Computed values

## ordered Al0.75In0.25Sb [P-43m, no. 215], Sn_{Sb}, 1-in-16 replacement
DFT-PBEsol results
remark: doubtful
substitution energy E_sub: 0.88 eV

## dipotassium telluride (K2Te) [Fm-3m, no. 225], I_{Te}, 1-in-8 replacement
DFT (LDA) results
remark: doubtful: it includes the strain energy of another functional's geometry
substitution energy E_sub: 0.25 eV

## SnRbCsI6 [F-43m, no. 216], Ga_{Sn}, 1-in-4 replacement
MACE-MPA-0 (machine-learned potential) results
substitution energy E_sub: 0.51 eV

## Co2Nb [Fd-3m, no. 227], Ti_{Nb}, 1-in-8 replacement
PET-OMat-S (machine-learned potential) results
substitution energy E_sub: -0.51 eV